| crystal | symmetry | functional | ΔE_f [eV/atom] |
|---|---|---|---|
| Ba2Cd4Si3GeO14 | #6 | DFT-PBEsol | -2.21 |